Calculated properties

When the band of the Si-H stretch of SiH2 bonded to three Ir (the higher in wavenumber of 2 such; one mode per cell) at the reacting site before the step SiH3* → SiH2* + H* (earlier: SiH4 dissociates at its bond to H) on bare Ir(111) (1.0 nm² cell) is calculated with r2SCAN+rVV10 (remark: not checked against measurements; one H had left the Si atom beforehand, which the equation doesn't show), the infrared intensity (per cell, field normal to the surface) is 26 km/mol.
We ran ωB97M-V/C-PCM//B3LYP-D4 on the aqueous cleavage of the In-As bond of In(OH)2(H2O)-AsH2 (a cluster model of InAs) by acid hydrolysis with H3O⁺ (1 further explicit water, etchant at 1 mol/L, hydrolysis) (remark: this method missed its lab check; the metal has fewer neighbors than in many solids, so may react far more easily than its film; the metal may hold too few waters; with so few waters the barrier may be far off; ωB97M-V's barriers on metals are below measured ones) and found that its Gibbs energy barrier at 25 °C (largest rise from the reactants or any minimum reached first) is 142.1 kJ/mol and its log10 of the Eyring rate per bond in s⁻¹ (25 °C, 1 mol/L of etchant) is -12.1.
When the reaction Ga-O + H2 → Ga-H + H-O of one molecule with one Ga-O bond in amorphous Ga2O3 (mean over 3 typical bonds) is calculated with PBE0-D3(BJ) on r2SCAN+rVV10 geometries (remark: barely checked against measurements; a learned potential made the glass; probably about 0.2 eV too low, to judge by coupled cluster on molecules; the search is unsure in glasses with a metal; reducing the cations instead may be far more favourable; at some sites the attacked bond doesn't fully break; at some sites a higher saddle may lie on the way), the transition-state energy (relative to the free gas and the empty glass) is 2.18 eV.
When iridium at an interstitial site in α-Al₂O₃ [R3̄c, No. 167] (charge -2, spin 1/2, about C1 symmetry, nucleus: Al with 5 O at 1.80 to 2.20 Å, 2.29 Å from the atom with the most spin) is calculated with HSE06 (remark: a lower, rearranged state exists; the isotropic part lacks core polarization), the isotropic ²⁷Al hyperfine coupling a is 29.2 MHz and the axial ²⁷Al hyperfine coupling b (A∥ = a + 2b) is 3.51 MHz.
We ran r2SCAN+rVV10 on rev-vdW-DF2 geometries on an ordered monolayer of the phosphonic acid C8H19O3P (R-PO(OH)2 → RPO3H* + ½ H2, R = octyl) on bare Nb(110) surface (3.72 molecules per nm², 2 per cell) (remark: this kind of calculation missed its lab check; such changes were mostly too negative) and found that its change in work function on coating is -2.16 eV.
We ran r2SCAN on an In atom (bonded to 6 O at 2.10 to 2.23 Å) in non-crystalline In–Ga–Zn oxide with [In]:[Ga]:[Zn] = 2:1:1 (defect-free, quenched sample 8) (remark: such values missed their lab check, which had only other elements; a learned potential made the glass) and found that its quadrupole coupling C_Q of ¹¹⁵In is -91 MHz and its field-gradient asymmetry η is 0.78.
We ran r2SCAN on an O atom (bonded to 2 Ga and 1 Zn; 3.94 Å from the defect) at an O vacancy (charge 0; the missing O was bonded to 1 In and 2 Ga; nearest metals In at 1.2 Å, Ga at 1.6 Å, Ga at 3.2 Å, Ga at 3.3 Å and Ga at 3.4 Å) in non-crystalline In–Ga–Zn oxide with [In]:[Ga]:[Zn] = 1:4:1 (remark: such values missed their lab check; a learned potential made the glass; includes a lasting rearrangement of the glass) and found that its quadrupole coupling C_Q of ¹⁷O is -5.29 MHz and its field-gradient asymmetry η is 0.80.
We ran r2SCAN on HSE06 geometries on the complex formed by boron at the carbon position and aluminum at the silicon position in 3C-SiC (3C polytype, charge -1, spin 1/2, about C3v symmetry, nucleus: C with 4 Si at 1.88 to 1.89 Å, 6.31 Å from the atom with the most spin, mean of 3 alike) and found that its net spin on the atom (in its Voronoi cell) is 0.008 electrons.
When the band of the bend of OH bonded to Al and In (the higher in wavenumber of 2 such; one mode per cell) at the reacting site after the step O-H* + AlMe3 → O-AlMe2* + CH4 on amorphous InGaZnO₄ with 6.9 OH/nm² (1.2 nm² cell) is calculated with r2SCAN+rVV10 (remark: such values missed their lab check in r2SCAN+rVV10; one small patch, and a learned potential made the glass; the product may have lower forms), the harmonic wavenumber is 815 cm-1.
When an Al atom (bonded to 3 C, and to O of the surface) of intact adsorbed AlMe3 on (001)-oriented anatase TiO₂ after surface hydroxylation (4.7 × 10¹⁴ terminal OH groups/cm²) (coverage 0.78 per nm²) is calculated with r2SCAN+rVV10 (remark: the real surface's full reconstruction is left out; at best metastable, as a reacted form is lower), the shortest bond length Al-C is 1.98 Å, the longest bond length Al-C is 1.99 Å, the bond length Al-O (to the surface) is 1.93 Å and the height above the adsorbate-free surface's top heavy atom is 1.8 Å.
We ran r2SCAN+rVV10 on perovskite BaTiO3 with 3 La for Ba and 3 Al for Ti in 8 formula units (one quasi-random cell, stress-free) (remark: not checked against measurements) and found that its energy relative to 0.625 perovskite BaTiO3 + 0.375 perovskite LaAlO3 is 160.7 meV per formula unit.
We ran r2SCAN on W_i at the Frank partial (vacancy type) in Si [Fd3̄m, No. 227] (Burgers vector 1/3⟨111⟩, line along ⟨110⟩, fault plane (111), core structure: 5/7 ring, with every atom fourfold, one defect per 15.4 Å of line) (remark: not checked against measurements) and found that its transition level above the bulk valence band (+1/0, in the bulk) is 0.12 eV.
When the reaction PHC(CH3)3* → PH* + H* + CH2C(CH3)2(g) (β-hydride elimination; the group's β H atom goes to a surface As atom that is three or more bonds from its site) at two bonded surface atoms (Ga-PHC(CH3)3 and As-H) on otherwise clean GaAs(110) surface (1.35 nm² cell) is calculated with transition-state theory on RPBE//r2SCAN+rVV10 (remark: not checked against measurements; a higher saddle may lie on the way; this method's largest rise lies between other states), the log10 of the rate constant of crossing the barrier in s⁻¹ (400 °C) is -2.8, the log10 of the rate constant of crossing the barrier in s⁻¹ (550 °C) is 0.2 and the log10 of the rate constant of crossing the barrier in s⁻¹ (700 °C) is 2.3.
We ran r2SCAN on bismuth diffusion via vacancies in NiSi [Pnma, No. 62] (on Si's site, paired with a vacancy of Si, axes b < a < c) and found that its Bader charge of Bi (in the lowest state) is 0.40 e, its magnetic moment of Bi (in the lowest state) is 0 μB, its relaxation volume (in the lowest state) is 8.3 Å³, its shortest Bi-Ni distance (in the lowest state) is 2.44 Å and its shortest Bi-Si distance (in the lowest state) is 2.76 Å.
When carbon at an interstitial site in zinc-blende InP (neutral, 2 unpaired electrons) is calculated with HSE06 (remark: rough, as an atom is too loosely held to be harmonic), the stretching force constant between C and P (the nearest P) is 26.1 eV/Å², the stretching force constant between C and In (the nearest In) is 9.1 eV/Å² and the stretching force constant between C and In (the 2nd nearest In) is 7.8 eV/Å².
When rhodium at the germanium position in Ge₄SeS₃ [P1̄, No. 2] (an ordered alloy, on the 2i site with 2 S + 1 Se neighbours at a mean 2.48 Å) is calculated with G₀W₀@r2SCAN + r2SCAN+rVV10 relaxation energies (remark: less sure for a partly filled d or f shell; a lower state may be missing; a charge may not be stable; not converged with the cell's size; not checked against measurements), the transition level above valence band (-1/-2) is 1.20 eV.
We ran r2SCAN with a full core hole on an O atom (neighbours Ga at 1.83 Å (which has 4 O), Zn at 1.99 Å (4 O), Zn at 2.12 Å (4 O), Zn at 2.13 Å (5 O)) in amorphous oxide of Ga and Zn in the atomic ratio 1:2 (defect-free, quenched sample 2, 1 eV broadening, energy scale calibrated to ZnO's measured peak) (remark: such values missed their lab check; a learned potential made the glass) and found that its onset of the O K-edge absorption (where the cross-section reaches 0.25 Mb) is 532.14 eV, its centroid of the O K-edge absorption (over 528 to 548 eV) is 538.67 eV, its peak energy of the O K-edge absorption (1st of 3 peaks) is 534.1 eV, its peak energy of the O K-edge absorption (2nd of 3 peaks) is 537.5 eV and its peak energy of the O K-edge absorption (3rd of 3 peaks) is 543.1 eV.
When the reaction N-AlEt2* + NH2 → N-AlEt(CH2CH2)* + NH3 (hydrogen abstraction by a radical; following N-H* + AlEt3 → N-AlEt2* + C2H6; the grafted Al is bonded to one N and one NH2 of the surface) on AlN(10-10), with one NH2 on each top Al and one H on each top N (0.93 nm² cell) is calculated with HSE06-D3(BJ)//r2SCAN+rVV10 (remark: not checked against measurements), the reaction energy (from the separated reactants to the separated products) is -0.65 eV, the reaction energy (from the separated reactants to the adsorbed products, before desorption) is -1.09 eV and the desorption energy of the gaseous product is 0.44 eV.
We ran rev-vdW-DF2//r2SCAN+rVV10 on the reaction O-H* + BEt3 → O-BEt2* + C2H6 (first ligand exchange) on α-cristobalite SiO2(101) with 4.9 single silanols per nm² (1.63 nm² cell) (remark: not checked against measurements) and found that its adsorption energy before reaction (negative if bound) is -0.50 eV, its reaction energy (from the separated reactants to the separated products) is -1.56 eV, its reaction energy (from the separated reactants to the separated products, at the best site found) is -1.62 eV, its reaction energy (from the separated reactants to the adsorbed products, before desorption) is -1.82 eV and its desorption energy of the gaseous product is 0.26 eV.
We ran r2SCAN on an O atom (bonded to 3 In and 1 Ga at 1.91 to 2.30 Å) in amorphous oxide of In and Ga in the atomic ratio 2:1 (defect-free, quenched sample 5) (remark: such values missed their lab check; a learned potential made the glass) and found that its quadrupole coupling C_Q of ¹⁷O is -3.59 MHz and its field-gradient asymmetry η is 0.60.
We ran r2SCAN on HSE06 geometries on the complex formed by sodium at the magnesium position and lithium at the magnesium position in B1 MgO (charge -1, spin 1/2, about Cs symmetry, nucleus: O with 5 Mg at 2.07 to 2.10 Å and 1 Li at 2.14 Å, 3.07 Å from the atom with the most spin, mean of 2 alike) (remark: HSE06, which gave the structure, may spread the hole too far) and found that its quadrupole coupling eQVzz/h of ¹⁷O is -0.73 MHz and its net spin on the atom (in its Voronoi cell) is 0.029 electrons.
When the aqueous cleavage of the Ge-O bond of Ge(OH)F2-OSiH3 (a cluster model of SiGe's oxide) by F⁻ (3 further explicit waters, etchant at 1 mol/L, associative path) is calculated with LC-ωPBE-D3(BJ)/SMD//B3LYP-D4 (remark: this method missed its lab check), the Gibbs energy of the fourth intermediate relative to the separated reactants (adduct, 25 °C) is -12.6 kJ/mol, the Gibbs energy of the fifth transition state relative to the separated reactants (Ge-O breaks, 25 °C) is -0.7 kJ/mol and the Gibbs energy of the product complex relative to the separated reactants (25 °C) is -20.3 kJ/mol.
We ran r2SCAN on Y interstitial in a-Si₂N₂O (charge +3, mean over cells' lowest sites) (remark: a learned potential made the glass; the guest binds to a flaw of the glass in some cells) and found that its Bader charge of Y is 2.26 e and its net spin moment is 0.0 μB.
When the complex formed by a nitrogen interstitial and germanium at the gallium position in wurtzite GaN (charge +1, C1 but nearly Cs symmetry, local vibrational mode: the 2nd highest of 4, an asymmetric Ge-N-Ga stretch) is calculated with r2SCAN, the share of the mode's kinetic energy (on the defect's N) is 0.80, the share of the mode's kinetic energy (on an N 1.34 Å from the defect's N) is 0.05, the share of the mode's kinetic energy (on a Ge 1.81 Å from the defect's N) is 0.04 and the angle of the motion from the c axis (for the defect's N) is 37 degrees.